First-principles data

crystal, theory, remark, maximum zone-center phonon frequency (no LO-TO splitting) [cm⁻¹]
B2 PdIn, PBE, without LO-TO splitting, 132